DFT results

We ran r2SCAN+rVV10 on orthorhombic Ag1 Ba1 Tb1 Te3 in No. 63 and found that its rms displacement along one axis at 298 K (Ag) is 0.139 Å, its rms displacement along one axis at 298 K (Ba) is 0.122 Å, its rms displacement along one axis at 298 K (Tb) is 0.105 Å and its rms displacement along one axis at 298 K (Te) is 0.106 Å.
When p-type transport in rhombohedral F3 O4 P1 Sn3 in No. 146 is calculated with HSE06 + SOC, the highest power factor over relaxation time (300 K) is 21 ×10¹⁰ W/(m K² s), the highest power factor over relaxation time (600 K) is 32 ×10¹⁰ W/(m K² s) and the highest power factor over relaxation time (900 K) is 36 ×10¹⁰ W/(m K² s).